First-principles data

compound; space group; system; method; remark; result
Ru2Si; Pnma; free-standing 0.58 nm diameter [001] nanowire, 15 atoms per repeat, as Ru10Si5; r2SCAN; "partly reconstructed from the ideal cut; magnetic here, unlike the bulk, perhaps spuriously; functionals differ widely on its moments"; smearing-broadened DOS(EF) for an in-gap Fermi level 0.0991 states/(eV atom)
monoclinic HfO2; #14; C on the O site, site symmetry label 4e, neighbours 3 Hf and 1 O, mean separation 2.19 Å, best-case growth environment, elemental-referenced chemical potentials of 0 eV (C) and -4.62 eV (O); r²SCAN with HSE06 band edges; "an unsure finite-size correction; not checked against measurements"; "charge-state +6 formation energy (EF at the VB maximum) -9.80 eV; charge-state +5 formation energy (EF at the VB maximum) -7.37 eV"
cyclic C(CH3)(NCH3)N(CH3)SiH adsorbed on the Ni(111) surface; -; -; optB88-vdW//rev-vdW-DF2; "the same calculation in rev-vdW-DF2 missed its lab check; some starts fell apart, so it may be short-lived"; energy of formation from CH4(g), NH3(g), SiH4(g) and H2(g) 2.85 eV
interstitial O near the interface of Al2O3 on cation-terminated In0.5Ga0.5As(001); -; 9.0 Å into the In0.5Ga0.5As from interface 2, the lower cation-terminated (001) face of In0.5Ga0.5As against Al2O3, bonded to 1 As + 1 Ga at charge 0, bonded to 2 Ga + 2 In at charge -2; HSE06; one site in one model; "net spin moment, q = 0 0.00 μ_B; shortest bond length of the O atom, to As, charge state 0 1.756 Å; net atomic charge on the O atom from IAO population analysis, charge state 0 -0.82 e"
Si dangling bond with two Ge back bonds and one Si back bond near the interface between a HfO2/SiO2 stack and Si0.75Ge0.25(001) strained to the Si lattice constant; -; 0.6 Å into the Si0.75Ge0.25 from interface 4, the lower (001) face of Si0.75Ge0.25 against SiO2, total charge 0, reaction: Si-H + H2O → Si-OH + H2; r²SCAN+rVV10; "one path at one site in one model; not checked against measurements"; "forward activation energy 1.54 eV; back-reaction barrier, Eb,rev 1.71 eV; ΔE_rxn -0.17 eV"
gaseous TaCl4(NEt2); -; name: tetrachloro(diethylamido)tantalum; G0W0@ωB97X-D3(BJ)//ωB97X-D3(BJ); not checked against measurements; "ionization energy of occupied level 7, counted from the highest, degenerate levels grouped 13.3 eV; ionization energy of occupied level 8, counted from the highest, degenerate levels grouped 13.4 eV; ionization energy of occupied level 9, counted from the highest, degenerate levels grouped 13.6 eV; ionization energy of occupied level 10, counted from the highest, degenerate levels grouped 13.8 eV; ionization energy of occupied level 11, counted from the highest, degenerate levels grouped 14.0 eV; ionization energy of occupied level 12, counted from the highest, degenerate levels grouped 14.2 eV"
aqueous reaction HOCl + H16OSi10 (SMILES O[SiH]1[SiH]2[SiH2][SiH]3[SiH2][SiH]([SiH2]2)[SiH2][SiH]1[SiH2]3) → HCl + H16O2Si10 (SMILES O[SiH]1O[SiH]2[SiH2][SiH]3[SiH2][SiH]([SiH2]2)[SiH2][SiH]1[SiH2]3); -; 1 M undissociated species in pure water, implicit solvent only; ωB97M-V/SMD//B3LYP-D4; checked against only a few measurements; "ΔG_rxn at 25 °C -414.4 kJ/mol; electronic reaction energy -420.7 kJ/mol"
diamond(111), with one H on each top C atom, after adsorbing 18.3 O per nm²; -; 0.88 nm² surface cell; r²SCAN+rVV10; -; "avg. Bader partial charge prior to modification, surface C binding 1 added O 0.02 e; post-modification mean Bader charge of surface C bound to 1 added O 0.52 e; average initial length of the C–C back bonds left unbroken by the modification, for surface C atoms that bond to 1 added O 1.532 Å; mean C–C back-bond length after modification, intact back bonds of surface C bonded to 1 added O 1.540 Å"
amorphous In-Ga oxide (In:Ga = 3:1); -; O atom (bonded to 2 In and 1 Ga at 1.90 to 2.29 Å), defect-free, quenched sample 6; r²SCAN with semicore states; "such values missed their lab check; a learned potential made the glass"; electric quadrupole coupling constant C_Q of the O-17 nucleus 4.74 MHz
amorphous SiO2 with one OH group per six Si atoms (Si36O75H6 model); -; reaction Si-O + CH3OH → Si-OCH3 + H-O of one molecule with one Si-O bond, attack on Si bonded to 4 O, cleaving one typical 1.61 Å bond to O that bridges 2 Si at 156°; r²SCAN on r²SCAN+rVV10 geometries; "barely checked against measurements; the glass is a bond-switching model; probably about 0.2 eV too low, to judge by coupled cluster on molecules"; "TS energy (relative to the isolated molecule and bare glass) 1.90 eV; reaction barrier measured from the molecule's most stable state beside the bond 2.04 eV"
amorphous In-Zn-O with In:Zn = 2:1; -; "In atom (bonded to 5 O; 3.77 Å from the defect) at an O vacancy (charge 0; the missing O was bonded to 3 In; nearest metals In at 1.7 Å, In at 2.1 Å, In at 3.4 Å, In at 3.6 Å and In at 3.8 Å)"; r2SCAN; "such values missed their lab check, which had only other elements; a learned potential made the glass; it may ionize in a larger cell"; "¹¹⁵In quadrupolar coupling constant C_Q -199 MHz; EFG asymmetry parameter η 0.83"
amorphous In-Ga-Zn-O (In:Ga:Zn = 1:1:4); -; "O atom (bonded to 2 In and 2 Zn; 2.97 Å from the defect) at an O vacancy holding two H (charge +2; as one H on metal and a hydroxyl; the missing O was bonded to 1 In, 1 Ga and 2 Zn; nearest metals Ga at 1.9 Å, Zn at 2.0 Å, In at 2.6 Å, Ga at 3.3 Å and Zn at 3.5 Å)"; r2SCAN; "not checked against measurements; a learned potential made the glass; the structure isn't a minimum in HSE06; without the cell's charged background, about 0.2 eV higher per unit of positive charge; with the core hole its sign may differ"; "O 1s XPS binding energy shift (initial-state approximation) referenced to the mean of all O sites in the defect-free film 0.62 eV; defect-induced initial-state shift in the O 1s binding energy of the same atom 0.10 eV"
gas-phase dissociative ionization e⁻ + VH(NHMe)3 → V(NHMe)3⁺ + H + 2 e⁻; -; -; ωB97M-V//ωB97X-D3(BJ); not checked against measurements; thermodynamic threshold energy at 0 K 8.71 eV
carbon on the oxygen site with added hydrogen near the interface of a-Al2O3 on a-InGaZn4O7; -; 1.9 Å from interface 1 on the amorphous InGaZn4O7 side; r2SCAN; "one site in one model; includes a wider rearrangement of the stack; an unsure charge correction; the passivant doesn't stay bonded at the defect; not checked against measurements"; "binding energy versus interstitial H 6.9 Å into amorphous InGaZn4O7, positive if bound, p-type limit with EF at the a-InGaZn4O7 VBM -0.84 eV; Eb(H) referenced to H interstitial 6.9 Å inside a-InGaZn4O7, bound > 0, EF = midgap of a-InGaZn4O7 -0.84 eV; energy to release H to an interstitial site 6.9 Å into amorphous InGaZn4O7, Fermi level at the CBM of amorphous InGaZn4O7 -0.84 eV"
cubic BAs; F-43m; Cl on As's site, charge +2, no free-carrier scattering; HSE06 (partly with r²SCAN force constants) + T-matrix and Boltzmann transport; "the same calculation in r2SCAN missed its lab check on dopants that give free carriers; rough, as it's largely extrapolated to long waves; from a small supercell, whose images affect the defect strongly; rough, as an atom is too loosely held to be harmonic"; 300 K lattice thermal conductivity at a defect density of 1E21 cm-3 23.1 W m⁻¹ K⁻¹
W2N; #141; free-standing [100] NW (diameter 0.46 nm), 6 atoms/cell, cell formula W4N2, 300 K, I ∥ wire axis; RPBE on rescaled r²SCAN geometries; "not checked against measurements; very sensitive to the Fermi level; run without spin, though it may be magnetic"; "ballistic-limit conductance (chemical potential shift Δμ = -0.2 eV) 3.00 G₀; ballistic-limit conductance (chemical potential shift Δμ = -0.1 eV) 2.54 G₀; ballistic-limit conductance (chemical potential shift Δμ = +0.1 eV) 1.99 G₀; ballistic-limit conductance (chemical potential shift Δμ = +0.2 eV) 2.13 G₀"